Calculated properties

[CCSD(T)//ωB97X-D3(BJ)] gas-phase ion-pair formation e⁻ + Se(NMe2)(OH) → Se(NMe2)⁺ + OH⁻ + e⁻ (remark: not checked against measurements): thermochemical threshold at 0 K = 8.45 eV
[PBE0-D3(BJ)//ωB97X-D3(BJ)] gas-phase ion-pair dissociation e⁻ + NiHCl → NiCl⁺ + H⁻ + e⁻ (remark: not checked against measurements): thermochemical threshold at 0 K = 10.87 eV
[B2GP-PLYP-D3(BJ)//ωB97X-D3(BJ)] gas-phase electron-impact dissociative ionization e + CuHF → CuH⁺ + F + 2e (remark: not checked against measurements): thermochemical threshold at 0 K = 12.83 eV
[r2SCAN-D4//ωB97X-D3(BJ)] the gas-phase dissociative ionization e⁻ + SiHI → SiH⁺ + I + 2 e⁻ (remark: not checked against measurements): thermochemical threshold at 0 K = 11.24 eV
[r2SCAN-D4//ωB97X-D3(BJ)] dissociative electron attachment to gas-phase PbOF₂ yielding PbOF⁻ + F (remark: not checked against measurements): thermochemical threshold at 0 K = -0.45 eV
[CCSD(T)//ωB97X-D3(BJ)] gas-phase reaction e + PO₂(OH) → OH⁺ + PO₂ + 2e (remark: not checked against measurements): thermochemical threshold at 0 K = 17.46 eV
[ωB97M-V//ωB97X-D3(BJ)] dissociative electron attachment to gas-phase HfCl₃(OCH₂CF₃) yielding HfCl₂(OCH₂CF₃)⁻ + Cl (remark: not checked against measurements): thermochemical threshold at 0 K = 4.07 eV
[PBE0-D3(BJ)//ωB97X-D3(BJ)] gas-phase dissociative electron attachment e⁻ + Mo(CO)5(CNMe) → Mo(CO)5 + CNMe⁻ (as loosely held pieces), CNMe: methyl isocyanide (remark: not checked against measurements): thermochemical threshold at 0 K = 2.25 eV